{"compound": "zinc blende AlN with Sr on 4.17% of the cation sites and Zr on 4.17% of the cation sites", "system": "stress-free, one quasi-random Al44Sr2Zr2N48 cell", "method": "PBEsol", "remark": "not checked against measurements", "a-axis lattice constant [Å]": 4.446}